DFT results

formula	symmetry	case	method	remark	result
tetragonal GaNaTe2	P-4m2	biaxial ε_∥ = -1%, (001) plane	DFT-HSE06	-	absorption edge at α = 10 μm⁻¹ 3.080 eV; optical reflectance for 589 nm light 20.44 %; real refractive index (589 nm) 2.640; extinction coefficient k at 589 nm 0.157; real refractive index (193 nm) 2.147; extinction coefficient k at 193 nm 1.944
monoclinic C4H6Te4	P2_1/c	-	r²SCAN+D3(BJ)	-	mean atomic volume 15.1 Å3/atom
hexagonal V3Ti2N5	P-6m2	-	mTASK	-	net spin moment 0.21 μ_B/atom
SrHfSn2O6	F-43m	-	MACE-MPA-0 (machine-learned potential)	-	ΔE_f -2.49 eV/atom
orthorhombic Ag2GeS2Te	Imm2	-	DFT-HSE06	-	lattice parameter a 4.129 angstrom; unit-cell edge length b 12.05 angstrom; lattice parameter c 6.145 angstrom; theoretical density 5.213 g cm⁻³; mean distance to the closest neighbouring atom 2.388 angstrom; min. Te–1NN distance 2.658 angstrom
Ga4TeSe3	Cm	+0.8% uniaxial strain along [010]	r²SCAN+D3(BJ)	-	directional harmonic mean hole mass ⟨1/m_h*⟩⁻¹ 0.305 mₑ; E(ε) − E(0) 0.405 meV atom⁻¹; σ_uniaxial (tensile > 0) 0.665 GPa
monoclinic SnS2O8	C2/m	at 1 GPa	rev-vdW-DF2	doubtful	directional harmonic mean hole mass ⟨1/m_h*⟩⁻¹ 8.226 mₑ
monoclinic Cu4Fe2SeS3	Cm	-	DFT-HSE06	doubtful: the run may have ended in a false, metastable or unconverged electronic or spin state	calculated bandgap energy 0.00 eV
orthorhombic Pt3MnO6	Cmmm	-	DFT-PBEsol	not the ground state	net spin moment 0.48 μ_B/atom
monoclinic Hf3Y4Ge3O18	Cm	-	vdW-DF3-opt1	-	calculated bandgap energy 3.66 eV
LuInS3	Cmc21	on the lattice of ScInS3	DFT (LDA)	-	calculated smallest direct gap 1.694 eV
monoclinic NbBiCa2O6	C2/m	-2% [010] uniaxial strain	DD-r²SCANH	-	calculated bandgap energy 3.35 eV